Calculated properties

Dy4Ra3O9 [P3] / r2SCAN (remark: 4f moments left out) / magnetic moment per atom 0.00 Bohr magnetons per atom